DFT results

crystal & symmetry & method & volume after relaxation with a machine learning potential [Å³/atom] & MLIP formation energy (MLIP-relaxed structures) [eV/atom] & machine-learned force field energy above the hull of competing phases at MLFF-optimised geometries [meV/atom] \\
\hline
MnCo2P2 & P-3m1 & the learned potential PET-OMATPES, at its own relaxed structure and not DFT's & 12.85 & -0.494 & 123 \\